| Compound | Case | Method | Remark | Result |
|---|---|---|---|---|
| OH,H-co-terminated Si(100)-(2×1), one OH and one H per dimer, with same-side placement of every OH in the row | etch step (*Si)2(*SiH)Si(OH) + HBr(g) → (*Si)2(*SiH)SiBr + H2O(g) (HBr replacing OH), A = 1.18 nm² per surface cell | r2SCAN+rVV10 | - | zero-point correction to the adsorption energy before reaction 0.05 eV; zero-point correction to the reaction energy (from the separated reactants to the separated products) 0.06 eV |
| α-cristobalite SiO2(101) with 4.9 single silanols per nm² | reaction O-SiMe3* + AlCl3 → O-AlCl2* + SiMe3Cl (inhibitor's displacement; following O-H* + SiMe3(NMe2) → O-SiMe3* + HNMe2; the grafted Si is bonded to one O of the surface), 1.63 nm² cell | r2SCAN+rVV10 | - | zero-point correction to the adsorption energy before reaction 0.03 eV |
| hydroxylated α-Al<sub>2</sub>O<sub>3</sub>(0001) with 15.3 bridging OH/nm² | reaction O-H* + Ru(EtCp)(dmpd) → O-Ru(EtCp)* + Hdmpd (first ligand exchange; dmpd = 2,4-dimethylpentadienyl), lateral cell area of 1.37 nm² | r2SCAN+rVV10 | - | zero-point correction to the adsorption energy before reaction 0.01 eV; zero-point correction to the reaction energy (from the separated reactants to the separated products) -0.04 eV |
| otherwise hydrogen-covered germanium (110) surface | reaction B2H6(g) → BH3* + BH3(g) (dissociative adsorption) at two bonded surface atoms (bare Ge and bare Ge), lateral cell area of 1.36 nm² | r2SCAN+rVV10 | - | zero-point correction to the adsorption energy before reaction 0.03 eV; zero-point correction to the reaction energy (from the separated reactants to the separated products) -0.20 eV |
| clean (001) facet of m-HfO<sub>2</sub> | etch step *HfBr + HBr(g) → *HfBr-Br + H (on 1 O) (HBr splitting its H-Br bond; once the site has reacted with 1 HBr), A = 1.06 nm² per surface cell | r2SCAN+rVV10 | the surface is metastable, as it has a lower form | zero-point correction to the adsorption energy before reaction 0.05 eV; zero-point correction to the reaction energy (from the separated reactants to the product) 0.17 eV |